formula	space group	case	method	remark	result
W2N3	P63/mmc	-	rVV10	-	density of states within about 0.4 eV of the Fermi level 0.403 states/eV per atom
orthorhombic ordered Hf3.5Ti0.5CN	No. 25	point defect W_Hf (site 4 of 5), 1 in every 21 substituted	HSE12	-	density of states within about 0.4 eV of the Fermi level 0.312 states/eV per atom
trigonal Mn2N (manganese nitride)	No. 162	point defect O_N (site 1 of 2), 1 in every 9 substituted	r2SCAN	-	density of states within about 0.4 eV of the Fermi level 0.544 states/eV per atom; spin polarisation near the Fermi level 7.90 %; net spin moment of the cell 46.5 μB; largest spin moment on one atom 2.764 μB
Ba2MnZn2As2O2	I4/mmm	-	LDA	-	density of states within about 0.4 eV of the Fermi level 0.301 states/eV per atom; spin polarisation near the Fermi level -65.60 %; largest spin moment on one atom 3.968 μB
hexagonal C2InPTa4	No. 187	-	rMGGAC	-	density of states within about 0.4 eV of the Fermi level 0.356 states/eV per atom
cubic intermetallic HfAu2Al	No. 225	point defect Pt_Au, 1 in every 16 substituted	r2SCAN	doubtful	density of states within about 0.4 eV of the Fermi level 0.249 states/eV per atom
hexagonal CaYNi2As2 (calcium yttrium nickel arsenide)	No. 194	point defect V_Y^0, 36 atoms/cell	PBEsol	-	density of states within about 0.4 eV of the Fermi level 0.616 states/eV per atom
tetragonal intermetallic Ru3Pt5	No. 123	-	rMS-RPBEl	-	density of states within about 0.4 eV of the Fermi level 1.247 states/eV per atom
tetragonal intermetallic Y4AuAg3	No. 123	point defect Y_Au^0, 32 atoms/cell	r2SCAN	-	density of states within about 0.4 eV of the Fermi level 0.831 states/eV per atom
monoclinic LaYRh2Ge4 (lanthanum yttrium rhodium germanide)	No. 12	point defect Pb_Ge (site 2 of 3), 1 in every 16 substituted	r2SCAN+SOC	-	density of states within about 0.4 eV of the Fermi level 0.391 states/eV per atom
trigonal CSi9Sn2	No. 156	point defect Co_Si (site 6 of 9), 1 in every 27 substituted	HSEsol	-	density of states within about 0.4 eV of the Fermi level 0.147 states/eV per atom
tetragonal Ti7AgC8 (titanium silver carbide)	No. 123	two solute atoms far from each other	HSE06	-	density of states within about 0.4 eV of the Fermi level 0.172 states/eV per atom